Computed values

Calculations on TlGeON [Pca21, #29] with r2SCAN+rVV10 yield a minimum Ge–O interatomic distance of 1.73 Å, a minimum Ge–N interatomic distance of 1.85 Å and a minimum Tl–O interatomic distance of 2.54 Å. With DFT-r2SCAN, we obtain for MnNi6Al [P4/mmm, #123] a reflectivity at 450 nm of 62 %, a reflectivity at 550 nm of 64 %, a reflectivity at 633 nm of 63 % and a reflectivity at 650 nm of 63 %.